Simulation summary

| Crystal | Symmetry | Functional | Result |
|---|---|---|---|
| Sn3Rh4ScLa2 | P-4m2 | r2SCAN | resistivity times mean free path along worst axis 32.8 ×10⁻¹⁶ Ω m² |
| ZnTiSbP3O12 | R3c | r²SCAN shifted to the HSE06 gap | computed onset above band gap 0.04 eV; onset of direct absorption at 10 per μm 2.48 eV; direct absorption at 589 nm 0.00 per μm; efficiency of an ideal solar cell 0.5 μm thick by direct absorption 11.7 % |
| AgY2TlS4 | Cmcm | r2SCAN | energy above hull 33 meV/atom; cohesive energy 4.74 eV/atom; density 5.30 g/cm³; formation energy with spin-orbit coupling -1.596 eV/atom |
| La2EuH8 | Immm | HSE06 | computed band gap 0.83 eV |